Q: What does DFT-r2SCAN give for Si on the W site in hexagonal WAl5 (No. 182) (1 out of 8)?
A: The density of states within about 0.4 eV of the Fermi level is 0.292 states/eV per atom.

Q: What does optB88-vdW give for Ga substituting for Ge in Mg2Rh5B2Ge (P4/mbm) (1 in 4)?
A: The density of states within about 0.4 eV of the Fermi level is 0.243 states/eV per atom.

Task: estimate the SCAN+rVV10 result for orthorhombic IrAu2Zn5 (No. 69).
Answer: density of states within about 0.4 eV of the Fermi level 0.258 states/eV per atom

Task: estimate the N12 result for Ti3MoZn2 (Cmmm).
Answer: density of states within about 0.4 eV of the Fermi level 0.879 states/eV per atom

Q: What does DFT-r2SCAN give for a neutral Pd-on-Si antisite in PtPdSi (P4/nmm) (24-atom cell)?
A: The density of states within about 0.4 eV of the Fermi level is 0.344 states/eV per atom.

Q: What does EV93 give for La2AgCu3As4 (P-4m2)?
A: The density of states within about 0.4 eV of the Fermi level is 0.219 states/eV per atom.

Task: estimate the DFT-r2SCAN result for a neutral Zr-on-Fe antisite in ZrTi3Fe4 (P4/mmm) (32-atom cell) (remark: doubtful).
Answer: density of states within about 0.4 eV of the Fermi level 0.492 states/eV per atom

Task: estimate the HSE12s result for Au substituting for Hf (13-fold site) in Hf3Te2 (I4/mmm) (1 in 15).
Answer: density of states within about 0.4 eV of the Fermi level 0.398 states/eV per atom

Task: estimate the HSE12 result for Al on the Si site (next to 2 Ag and 1 Si) in monoclinic Y3Ag2Si4 (No. 12) (1 out of 12).
Answer: density of states within about 0.4 eV of the Fermi level 0.279 states/eV per atom

Q: What does DFT-r2SCAN give for Ti on the Mn site in tetragonal MnNi2Zn (No. 123) (1 out of 8) (remark: doubtful: it relaxed to a cell whose proportions differ from the given one's by over 8%)?
A: The density of states within about 0.4 eV of the Fermi level is 0.363 states/eV per atom, the spin polarisation near the Fermi level is -6.02 %, the net spin moment of the cell is 35.8 μB and the largest spin moment on one atom is 3.836 μB.

Q: What does DFT-PBEsol give for a neutral Hf vacancy defect (site 3 of 3) in trigonal Hf5TaC4N2 (No. 164) (periodic cell with 36 atoms)?
A: The density of states within about 0.4 eV of the Fermi level is 0.202 states/eV per atom.

Q: What does DFT-r2SCAN give for triclinic PtCu6 (No. 2)?
A: The density of states within about 0.4 eV of the Fermi level is 0.324 states/eV per atom.

Q: What does DFT-PBEsol give for a neutral Mo vacancy defect (15-fold site) in monoclinic Mo10Si5P (No. 5) (periodic cell with 32 atoms)?
A: The density of states within about 0.4 eV of the Fermi level is 0.641 states/eV per atom.

Q: What does DFT-PBEsol give for orthorhombic IrPt2Zn (No. 65)?
A: The density of states within about 0.4 eV of the Fermi level is 0.711 states/eV per atom.

Q: What does TM give for Hf8C3N2 (C2/m)?
A: The density of states within about 0.4 eV of the Fermi level is 0.387 states/eV per atom.

Q: What does DFT-HSE06 give for a neutral Al vacancy defect (site 3 of 3) in orthorhombic TaCo6Al5 (No. 65) (periodic cell with 36 atoms)?
A: The density of states within about 0.4 eV of the Fermi level is 0.323 states/eV per atom, the spin polarisation near the Fermi level is 1.95 %, the net spin moment of the cell is 13.78 μB and the largest spin moment on one atom is 1.475 μB.

Task: estimate the DFT-HSE06 result for rhombohedral Y8GaSe4S3 (No. 166).
Answer: density of states within about 0.4 eV of the Fermi level 0.293 states/eV per atom

Task: estimate the DFT-r2SCAN result for Zr on the La site (next to 4 Al and 4 Mg) in trigonal MgLa3Al2 (No. 164) (1 out of 18).
Answer: density of states within about 0.4 eV of the Fermi level 0.656 states/eV per atom

Task: estimate the DFT-HSE06 result for trigonal Ga12Al6ON14As3 (No. 157).
Answer: density of states within about 0.4 eV of the Fermi level 0.113 states/eV per atom

Q: What does DFT-HSE06 give for Br on the C site in V2GaC MAX phase (1 out of 8)?
A: The density of states within about 0.4 eV of the Fermi level is 0.402 states/eV per atom.

Task: estimate the DFT-HSE06 result for tetragonal La2YGaN (No. 123).
Answer: density of states within about 0.4 eV of the Fermi level 0.372 states/eV per atom

Task: estimate the optPBE-vdW result for a neutral Sn-on-Ta antisite defect in tetragonal TaSn2 (No. 140) (periodic cell with 24 atoms).
Answer: density of states within about 0.4 eV of the Fermi level 0.572 states/eV per atom

Task: estimate the OFR2 result for P substituting for Te (next to 3 Pd) in HfPdTe4 (P-3m1) (1 in 16).
Answer: density of states within about 0.4 eV of the Fermi level 0.335 states/eV per atom

Task: estimate the DFT-r2SCAN result for Ca substituting for Np in NpAl3 (Pm-3m) (1 in 8) (remark: not the ground state).
Answer: density of states within about 0.4 eV of the Fermi level 0.834 states/eV per atom, spin polarisation near the Fermi level 46.84 %, net spin moment of the cell 27.21 μB and largest spin moment on one atom 3.454 μB